crystal, symmetry, case, functional, remark, result
zinc-blende GaAs, "F-43m, No. 216", "interstitial Fe atom (Fe_i), net magnetization 4 μB (q = +2), 3 μB (q = +1), metastable geometry for q = +2", r²SCAN, one charge would lose its carrier to a band; such values missed their lab check, "effective phonon energy (charge +2, along the +2/+1 configuration coordinate) 10 meV; relaxation energy (charge +1, from the geometry of charge +2) 0.13 eV; Huang Rhys factor (charge +1, from the geometry of charge +2) 11; effective phonon energy (charge +1, along the +2/+1 configuration coordinate) 11 meV"
bare (111)-oriented rhodium surface, -, "ordered monolayer of the carboxylic acid C7H5F9O2 (R-COOH → RCOO* + ½ H2, R = 1H,1H,2H,2H-perfluorohexyl), areal density 2.68 nm⁻², 1-molecule supercell", rev-vdW-DF2, this kind of calculation missed its lab check, "monolayer thickness (from the uncoated surface's top atom to the molecules', not counting H) 9.0 Å"
bare (110)-oriented copper surface, -, "ordered monolayer of the amine C6H7N (R-NH2 → RNH2*, R = phenyl), areal density 3.72 nm⁻², 1-molecule supercell", rev-vdW-DF2, this kind of calculation missed its lab check; such changes were mostly too negative; a thicker slab binds a little more weakly, change in work function on coating -1.60 eV
RuSi, Pm-3m, "In on Ru's site, rich limits set by the pure elements or spontaneous vacancies, ignoring other compounds", optB86b-vdW on r²SCAN geometries, not checked against measurements; may not be converged with the cell's size, "solution energy (Ru-rich, In from bulk In) 4.59 eV; solution energy (Si-rich, In from bulk In) 3.99 eV"